{"compound": "4H-silicon carbide", "system": "S_C-Ti_Si associate, 4H polytype, charge +2, C3v symmetry", "method": "RPBE at r2SCAN's lattice", "mean distance from S to 3 Si neighbours (for the defect's S) [Å]": 2.187}